Calculations on the surface reaction AlH₃Br* → AlH₃* + Br* on the Al-terminated γ-TiAl(110) surface with harmonic transition-state theory on rev-vdW-DF2 (remark: this method missed its lab check on barriers) yield a lg(k_rev/s⁻¹) at 300 °C, site-normalised, unit coverages of 11.9.